First-principles data

MACE-MPA-0 (machine-learned potential) predicts that a (10$\bar{1}$1) slab of FePt$_3$ (P6$_3$/mmc) (9.7-Å-thick slab) has a surface energy per unit area of 1.9 J m-2.

PBEsol predicts that the (110) surface of ScZr4Co5 (P4/mmm) (8.9 Å film) has a surface energy per unit area of 1.7 J m-2.

r²SCAN predicts that a (10$\bar{1}$0) slab of In$_2$GaP$_2$As (P$\bar{3}$m1) (9.9-Å-thick slab) has a surface energy per unit area of 0.2 J m-2.

r²SCAN predicts that the (001) surface of ZrS2 (Fd-3m) (7.7 Å film) has a surface energy per unit area of 0.6 J m-2.

HSE06 predicts that a (001) slab of Ag$_2$Zn$_8$Ga (C2/m) (6.3-Å-thick slab) (remark: doubtful: it includes the strain energy of another functional's geometry) has a surface energy per unit area of 0.9 J m-2.

HSE06 gives a (101) slab of YScAs (P4/nmm) (7.2-Å-thick slab) (remark: doubtful: it includes the strain energy of another functional's geometry) a surface energy per unit area of 1.6 J m-2.

PBEsol predicts that a (010) slab of ordered Al$_{0.8}$Ga$_{0.2}$P$_{0.6}$As$_{0.4}$ (Cm) (3.9-Å-thick slab) has a surface energy per unit area of 0.7 J m-2.

PBEsol gives a (101) slab of Sc$_2$ZrCo$_3$ (P4/mmm) (11.8-Å-thick slab) a surface energy per unit area of 2.2 J m-2.